With HSE06, with a core hole and no reference, we obtain for Ga12Sc7La12SbO48 (R-3) (element: O) a mean O 1s binding energy with a core hole in HSE06 of 528.63 eV. Calculations on barium aluminum oxide (Ba8Al16O31) (P1) (element: O) with HSE06, with a core hole and no reference yield a mean O 1s binding energy with a core hole in HSE06 of 529.26 eV. Calculations on lanthanum tungsten oxide (La5W2O12) (C2/m) with HSE06, with a core hole and no reference yield a mean O 1s binding energy with a core hole in HSE06 of 529.40 eV.